First-principles data

diamond-cubic germanium (space group Fd-3m), S_Ge-V_Ge, at the measured lattice, charge -1, spin 1/2, about Cs symmetry, nucleus: Ge with 4 Ge at 2.45 to 2.49 Å, 4.33 Å from the atom with the most spin, mean of 2 alike by r2SCAN on HSE06 geometries (remark: probably depends on the cell's size; sensitive to the k-mesh; the isotropic part lacks core polarization) => isotropic ⁷³Ge hyperfine constant -9.82 MHz, b(⁷³Ge) (hyperfine tensor with A∥ = a + 2b) -2.18 MHz
zinc-blende SiGe, Au_Si defect, an ordered alloy, charge +1, spin 1, about C1 symmetry, nucleus: Ge with 3 Si at 2.38 to 2.42 Å and 1 Au at 2.50 Å, 2.5 Å from the atom with the most spin by PBEsol on HSE06 geometries (remark: the ground state is unsure; the isotropic part lacks core polarization) => isotropic ⁷³Ge hyperfine constant -8.22 MHz, b(⁷³Ge) (hyperfine tensor with A∥ = a + 2b) -3.40 MHz
rutile GeO2 (space group P42/mnm), N on O's site next to N on O's site, charge +1, spin 1/2, about C1 symmetry, nucleus: Ge with 5 O at 1.87 to 1.89 Å and 1 N at 2.08 Å, 3.11 Å from the atom with the most spin by PBEsol on HSE06 geometries (remark: this charge is never the stable one; the isotropic part lacks core polarization) => isotropic ⁷³Ge hyperfine constant -28.7 MHz, b(⁷³Ge) (hyperfine tensor with A∥ = a + 2b) -1.82 MHz